First-principles data

Q: What does r²SCAN give for the silver titanium tungsten oxide Ag2TiWO6 (space group P-1) (non-spin-polarized)?
A: The ρ is 6.59 g/cm³ and the atomisation energy per atom is 5.49 eV per atom.